harmonic transition-state theory on rev-vdW-DF2 predicts that the reaction SiHI2* → SiI2* + H* on Si-terminated ZrSi2(021) (axes c < a < b) (remark: this method missed its lab check on barriers) has a log10 of the forward rate constant in s⁻¹ (200 °C) of 8.4, a log10 of the forward rate constant in s⁻¹ (300 °C) of 9.2, a log10 of the forward rate constant in s⁻¹ (400 °C) of 9.7 and a log10 of the backward rate constant in s⁻¹ (300 °C, per site at unit coverages) of 4.7. harmonic transition-state theory on r2SCAN+rVV10//rev-vdW-DF2 predicts that the dissociation of adsorbed CH$_{2}$CH$_{2}$OH into adsorbed CH$_{2}$CHOH and H on Co(0001) (remark: the same calculation in rev-vdW-DF2 missed its lab check on barriers) has a log10 of the forward rate constant in s⁻¹ (200 °C) of 10.1, a log10 of the forward rate constant in s⁻¹ (300 °C) of 10.5, a log10 of the forward rate constant in s⁻¹ (400 °C) of 10.9 and a log10 of the backward rate constant in s⁻¹ (300 °C, per site at unit coverages) of 6.6. harmonic transition-state theory on r2SCAN+rVV10//rev-vdW-DF2 predicts that MoCl$_{2}$* → MoCl* + Cl* on the Mo/Si-terminated (110) surface of tetragonal MoSi$_{2}$ (remark: the same calculation in rev-vdW-DF2 missed its lab check on barriers) has a log10 of the forward rate constant in s⁻¹ (200 °C) of 0.7, a log10 of the forward rate constant in s⁻¹ (300 °C) of 2.8, a log10 of the forward rate constant in s⁻¹ (400 °C) of 4.3 and a log10 of the backward rate constant in s⁻¹ (300 °C, per site at unit coverages) of 10.1. harmonic transition-state theory on optB88-vdW//rev-vdW-DF2 gives the reaction CH2CC* → CH2C* + C* on Ru/Si-terminated CsCl-type RuSi(110) (remark: the same calculation in rev-vdW-DF2 missed its lab check on barriers) a log10 of the forward rate constant in s⁻¹ (200 °C) of -4.2, a log10 of the forward rate constant in s⁻¹ (300 °C) of -1.3, a log10 of the forward rate constant in s⁻¹ (400 °C) of 0.7 and a log10 of the backward rate constant in s⁻¹ (300 °C, per site at unit coverages) of 0.5. harmonic transition-state theory on rev-vdW-DF2 gives the surface reaction AlH(CH$_{3}$)_ads → Al(CH$_{3}$)_ads + H_ads on IrAl(110), Al/Ir termination (remark: this method missed its lab check on barriers; a bond is so stretched that an adsorbate may be little more than its pieces) a log10 of the forward rate constant in s⁻¹ (200 °C) of 12.0, a log10 of the forward rate constant in s⁻¹ (300 °C) of 12.2 and a log10 of the forward rate constant in s⁻¹ (400 °C) of 12.4. harmonic transition-state theory on r2SCAN+rVV10//rev-vdW-DF2 predicts that breakdown of Ni(C$_{2}$H$_{5}$)Cl already adsorbed on Al/Ni-terminated NiAl(110) into NiCl* and C$_{2}$H$_{5}$* (remark: the same calculation in rev-vdW-DF2 missed its lab check on barriers) has a log10 of the forward rate constant in s⁻¹ (200 °C) of 4.0, a log10 of the forward rate constant in s⁻¹ (300 °C) of 5.4, a log10 of the forward rate constant in s⁻¹ (400 °C) of 6.4 and a log10 of the backward rate constant in s⁻¹ (300 °C, per site at unit coverages) of 11.1. harmonic transition-state theory on rev-vdW-DF2 predicts that the reaction CH3CH2CH2C* → CH3CH2CHC* + H* on Al-terminated Al3Ti(110) (remark: this method missed its lab check on barriers) has a log10 of the forward rate constant in s⁻¹ (200 °C) of 8.0, a log10 of the forward rate constant in s⁻¹ (300 °C) of 8.9, a log10 of the forward rate constant in s⁻¹ (400 °C) of 9.5 and a log10 of the backward rate constant in s⁻¹ (300 °C, per site at unit coverages) of 10.3. harmonic transition-state theory on RPBE//rev-vdW-DF2 gives the reaction Ir(Cp)* + H* → Ir* + CpH* on Si-terminated IrSi(011) (axes b < a < c) (remark: only an estimate, as no saddle converged) a log10 of the forward rate constant in s⁻¹ (200 °C, per site at unit coverages) of -19.1, a log10 of the forward rate constant in s⁻¹ (300 °C, per site at unit coverages) of -13.8, a log10 of the forward rate constant in s⁻¹ (400 °C, per site at unit coverages) of -10.0 and a log10 of the backward rate constant in s⁻¹ (300 °C, per site at unit coverages) of 1.2. harmonic transition-state theory on optB88-vdW//rev-vdW-DF2 predicts that the dissociation of adsorbed CHNH$_{2}$ into adsorbed CHNH and H on Ni(111) (remark: the same calculation in rev-vdW-DF2 missed its lab check on barriers) has a log10 of the forward rate constant in s⁻¹ (200 °C) of 5.5, a log10 of the forward rate constant in s⁻¹ (300 °C) of 6.9, a log10 of the forward rate constant in s⁻¹ (400 °C) of 7.9 and a log10 of the backward rate constant in s⁻¹ (300 °C, per site at unit coverages) of 3.0. harmonic transition-state theory on r2SCAN+rVV10//rev-vdW-DF2 predicts that W(CH$_{3}$)$_{6}$* dissociation into W(CH$_{3}$)$_{5}$* and CH$_{3}$* on W(110) (remark: the same calculation in rev-vdW-DF2 missed its lab check on barriers) has a log10 of the forward rate constant in s⁻¹ (200 °C) of 12.0, a log10 of the forward rate constant in s⁻¹ (300 °C) of 12.0, a log10 of the forward rate constant in s⁻¹ (400 °C) of 11.9, a log10 of the backward rate constant in s⁻¹ (300 °C, per site at unit coverages) of -27.8 and a log10 of the reaction probability per collision from the gas (300 °C) of 0.0. harmonic transition-state theory on optB88-vdW//rev-vdW-DF2 predicts that the surface reaction CH$_{3}$_ads → CH$_{2}$_ads + H_ads on C54-type TiSi$_{2}$(131) terminated by both Si and Ti atoms (axis convention a < b < c) (remark: the same calculation in rev-vdW-DF2 missed its lab check on barriers) has a log10 of the forward rate constant in s⁻¹ (200 °C) of 5.1, a log10 of the forward rate constant in s⁻¹ (300 °C) of 6.4, a log10 of the forward rate constant in s⁻¹ (400 °C) of 7.4 and a log10 of the backward rate constant in s⁻¹ (300 °C, per site at unit coverages) of 5.9. harmonic transition-state theory on RPBE//rev-vdW-DF2 predicts that the reaction SiHOC(CH3)(CHC(CH3)(O))* → acac* + SiH* on Ru(0001) (acac: acetylacetonate) has a log10 of the forward rate constant in s⁻¹ (200 °C) of 9.2, a log10 of the forward rate constant in s⁻¹ (300 °C) of 10.0, a log10 of the forward rate constant in s⁻¹ (400 °C) of 10.5 and a log10 of the backward rate constant in s⁻¹ (300 °C, per site at unit coverages) of 9.0. harmonic transition-state theory on rev-vdW-DF2 predicts that the reaction AlH2(Cp)* → AlH2* + (Cp)* on Al/Rh-terminated RhAl(110) (remark: this method missed its lab check on barriers) has a log10 of the forward rate constant in s⁻¹ (200 °C) of 9.9, a log10 of the forward rate constant in s⁻¹ (300 °C) of 10.6, a log10 of the forward rate constant in s⁻¹ (400 °C) of 11.0, a log10 of the backward rate constant in s⁻¹ (300 °C, per site at unit coverages) of 10.3 and a log10 of the reaction probability per collision from the gas (300 °C) of 0.0. harmonic transition-state theory on optB88-vdW//rev-vdW-DF2 predicts that Al(C$_{2}$H$_{5}$)$_{2}$Cl(ads) → Al(C$_{2}$H$_{5}$)Cl(ads) + C$_{2}$H$_{5}$(ads) on Al-terminated theta-CuAl$_{2}$(001) (remark: the same calculation in rev-vdW-DF2 missed its lab check on barriers) has a log10 of the forward rate constant in s⁻¹ (200 °C) of 7.3, a log10 of the forward rate constant in s⁻¹ (300 °C) of 8.0, a log10 of the forward rate constant in s⁻¹ (400 °C) of 8.5, a log10 of the backward rate constant in s⁻¹ (300 °C, per site at unit coverages) of 6.8 and a log10 of the reaction probability per collision from the gas (300 °C) of 0.0. harmonic transition-state theory on r2SCAN+rVV10//rev-vdW-DF2 predicts that the surface reaction CHOH_ads → HCO_ads + H_ads on CoAl(110), Al/Co termination (remark: the same calculation in rev-vdW-DF2 missed its lab check on barriers; the slab's lower magnetic state isn't used) has a log10 of the forward rate constant in s⁻¹ (200 °C) of 8.3, a log10 of the forward rate constant in s⁻¹ (300 °C) of 9.3, a log10 of the forward rate constant in s⁻¹ (400 °C) of 10.0 and a log10 of the backward rate constant in s⁻¹ (300 °C, per site at unit coverages) of -3.4. harmonic transition-state theory on r2SCAN+rVV10//rev-vdW-DF2 predicts that SiHCl$_{3}$(ads) → SiHCl$_{2}$(ads) + Cl(ads) on Si-terminated tetragonal WSi$_{2}$(112) (remark: the same calculation in rev-vdW-DF2 missed its lab check on barriers) has a log10 of the forward rate constant in s⁻¹ (200 °C) of 5.4, a log10 of the forward rate constant in s⁻¹ (300 °C) of 6.6, a log10 of the forward rate constant in s⁻¹ (400 °C) of 7.4, a log10 of the backward rate constant in s⁻¹ (300 °C, per site at unit coverages) of -6.5 and a log10 of the reaction probability per collision from the gas (300 °C) of -6.1.